Computed values

At the r²SCAN molecular dynamics level, the recoil ejection of Hf from the surface of hydroxylated monoclinic HfO2(-111), with 2.3 terminal OH and 2.3 bridging OH per nm², then modified (OH replaced by Br: 0.8 per nm²) (kick along the outward normal to the Hf atom, which has 6 Hf-O and 1 Hf-Br bonds to the surface and lies 2.12 Å below the highest atom, 1.31 nm² cell at 0 K, one trajectory after a recoil of 22.12 eV, the departing fragment being the kicked atoms with any ligands that hung on them, less any that have broken away) shows a sphere-integrated spin magnetization of the escaping fragment at 147.75 fs of 0.00 μ_B, a sphere-integrated spin magnetization of the escaping fragment at 203.33 fs of 0.00 μ_B and a sphere-integrated spin magnetization of the escaping fragment at 245.93 fs of 0.00 μ_B.
According to r²SCAN molecular dynamics, the recoil ejection of AlF from the surface of fluorinated α-Al2O3(0001), with 15.3 bridging F per nm², then modified (O replaced by 2 F: 0.7 per nm²) (kick along the outward normal to the group AlF as a whole, which has 3 Al-F bonds to the surface and whose Al lies 1.63 Å below the highest atom, 1.37 nm² cell at 0 K, one trajectory after a recoil of 17.78 eV, the departing fragment being the kicked atoms with any ligands that hung on them, less any that have broken away) has a sphere-integrated spin magnetization of the escaping fragment at 6.27 fs of 0.00 μ_B, a sphere-integrated spin magnetization of the escaping fragment at 12.79 fs of 0.00 μ_B, a sphere-integrated spin magnetization of the escaping fragment at 20.15 fs of 0.00 μ_B, a sphere-integrated spin magnetization of the escaping fragment at 29.85 fs of 0.00 μ_B, a sphere-integrated spin magnetization of the escaping fragment at 43.74 fs of 0.37 μ_B and a sphere-integrated spin magnetization of the escaping fragment at 59.68 fs of 0.36 μ_B.